First-principles data

Compound & Space group & Case & Functional & Remark & Result \\
\hline
LiHF2 (11-20) & R-3m, no. 166 & terminated by LiHF2 over LiHF2 & r2SCAN meta-GGA & - & filled surface states above valence top 0.20 eV; tensile surface stress averaged over directions 0.1 N/m \\
Na2UTeO7 (110) & Ama2, no. 40 & terminated by O over O and O & r2SCAN meta-GGA & - & filled surface states above valence top 0.45 eV; tensile surface stress averaged over directions 1.5 N/m \\
Cs2NaCo(CN)6 (001) & P2_1/c, no. 14 & terminated by N over half a layer of Cs and C & r2SCAN meta-GGA & - & filled surface states above valence top 0.24 eV; tensile surface stress averaged over directions 0.0 N/m \\
monoclinic PrAl3(BO3)4 (11-1) & - & terminated by O over 2 O & r2SCAN meta-GGA & 4f levels left out & filled surface states above valence top 0.56 eV; tensile surface stress averaged over directions 3.1 N/m \\
Bi2O(SO4)2 (001) & P-1, no. 2 & terminated by O over O and O & r2SCAN meta-GGA & - & filled surface states above valence top 0.36 eV; tensile surface stress averaged over directions 0.7 N/m \\
SrTaF7 (10-1) & P2_1/m, no. 11 & terminated by F over 2 F & r2SCAN meta-GGA & - & filled surface states above valence top 0.43 eV; tensile surface stress averaged over directions 0.5 N/m \\
Bi2Fe4O9 (100) & Pbam, no. 55 & terminated by Bi over FeO & r2SCAN+U & - & filled surface states above valence top 0.39 eV; tensile surface stress averaged over directions 0.0 N/m \\
MgNiO2 (100) & I4_1/amd, no. 141 & terminated by MgNiO2 over MgNiO2 & r2SCAN+U & - & filled surface states above valence top 0.21 eV; empty surface states below conduction bottom 0.52 eV; tensile surface stress averaged over directions 3.5 N/m \\
SiO2 & C2/c & (11-2) surface, ending in O over O & r2SCAN meta-GGA & - & filled surface states above valence top 3.47 eV; empty surface states below conduction bottom 2.50 eV; tensile surface stress averaged over directions 2.1 N/m \\
tetragonal WO3 (100) & P4/ncc, no. 130 & terminated by half a layer of WO over O & r2SCAN meta-GGA & - & filled surface states above valence top 0.13 eV; tensile surface stress averaged over directions 0.7 N/m \\
β-NiB4O7 (100) & - & terminated by O over B & r2SCAN+U & - & filled surface states above valence top 0.89 eV; tensile surface stress averaged over directions 3.1 N/m \\
BaMo3O10 (10-1) & P2_1/c, no. 14 & terminated by 2 O over O, Mo, MoO, O, half a layer of O, Ba, O, Mo, 2 O, O, 2 O, O and Mo, pattern: 2 of 2 that end so & r2SCAN meta-GGA & - & filled surface states above valence top 0.42 eV; tensile surface stress averaged over directions 0.3 N/m \\